With r2SCAN+rVV10, we obtain for the (001) surface of FeRu in Fd-3m (7.3 Å film) (remark: not the ground state) a total magnetic moment per atom of 1.42 μ_B/atom.
Calculations on a (11-20) slab of CuCrAsBr in R3m (thickness t = 5.6 Å) with GGA-PBE yield a total magnetic moment per atom of 0.92 μ_B/atom.
Calculations on CrTiZrN3 in Imm2 with GGA-PBE yield a total magnetic moment per atom of 0.36 μ_B/atom.
With rSCAN, we obtain for L12 Fe3Ni in Pm-3m a total magnetic moment per atom of 2.18 μ_B/atom.
Calculations on MoWIr2O8 in P-1 with TPSS yield a total magnetic moment per atom of 0.11 μ_B/atom.
Calculations on VO2(R) with HSEsol yield a total magnetic moment per atom of 0.33 μ_B/atom.
Calculations on the (110) surface of Heusler MnCo2Si in Fm-3m (7.9 Å film) with GGA-PBEsol yield a total magnetic moment per atom of 1.09 μ_B/atom.
With GGA-PBE, we obtain for a (010) slab of ZrTiFe2H2 in Amm2 (thickness t = 9.0 Å) a total magnetic moment per atom of 0.20 μ_B/atom.
With GGA-PBE, we obtain for a slab cut parallel to the (001) plane of Mo2Fe (~13 Å thick ({110} of the parent cubic lattice), outermost Mo replaced by Re) a total magnetic moment per atom of 0.78 μ_B/atom.
Calculations on MnFeP2S6 in C2 with r2SCAN+rVV10 yield a total magnetic moment per atom of 0.90 μ_B/atom.
With DFT-LDA, we obtain for MnFe in Pm-3m a total magnetic moment per atom of 1.45 μ_B/atom.
Calculations on a (0001) slab of CrSn2 in P6_222 (thickness t = 5.0 Å) with GGA-PBEsol yield a total magnetic moment per atom of 1.29 μ_B/atom.
Calculations on an atomically thin sheet of VSnS2Se2 in Pm (1 monolayer) with DFT-LDA yield a total magnetic moment per atom of 0.12 μ_B/atom.
Calculations on VMn7N2 in P4/mmm with DFT-LDA (remark: doubtful) yield a total magnetic moment per atom of 0.18 μ_B/atom.
With HSE03, we obtain for an atomically thin sheet of V2F3Br3 a total magnetic moment per atom of 0.50 μ_B/atom.
With GGA-PBE, we obtain for a (100) slab of Tl2FeGeTe4 in I-42m (thickness t = 8.2 Å) a total magnetic moment per atom of 0.50 μ_B/atom.